formula; symmetry; system; theory; (1/ρ)(dρ/dT) of the phonon-limited resistivity at 300 K in r2SCAN with any SOC correction [% per K]
Pt₃TeSe₃; R3m, rhombohedral; spin-orbit: if heavy; Ziman's formula (on r2SCAN's electron-phonon coupling, with PBEsol's spin-orbit correction); 0.355
AcCdGa₃ intermetallic; I4̄m2, tetragonal; spin-orbit: if heavy; Ziman's formula (on r2SCAN's electron-phonon coupling, with PBEsol's spin-orbit correction); 0.346
LaSiSb; Cmcm, orthorhombic; spin-orbit: if heavy; Ziman's formula (on r2SCAN's electron-phonon coupling, with PBEsol's spin-orbit correction); 0.359
copper zinc gallium telluride Cu₂ZnGaTe₄; I4̄2m, tetragonal; spin-orbit: if heavy; Ziman's formula (on r2SCAN's electron-phonon coupling, with PBEsol's spin-orbit correction); 0.350
cesium hafnium bismuth telluride CsHf₃Bi₄Te; P6/mmm, hexagonal; spin-orbit: if heavy; Ziman's formula (on r2SCAN's electron-phonon coupling, with PBEsol's spin-orbit correction); 0.342
Pd5Au6Sb; P4/mmm; spin-orbit: if heavy; Ziman's formula (on r2SCAN's electron-phonon coupling, with PBEsol's spin-orbit correction); 0.343
strontium platinum gold oxide SrPt₂AuO₆; Cmmm, orthorhombic; spin-orbit: if heavy; Ziman's formula (on r2SCAN's electron-phonon coupling, with PBEsol's spin-orbit correction); 0.425
Bi₄As₃Se; Pm, monoclinic; -; Ziman's formula (on r2SCAN's electron-phonon coupling, with PBEsol's spin-orbit correction); 0.340